First-principles data

Compound & Symmetry & Case & Theory & Valence band maximum below the vacuum level [eV] \\
\hline
zinc-blende SiGe (110) surface & F$\bar{4}$3m & film thickness: 7.9 Å, termination: H & WC & 4.48 \\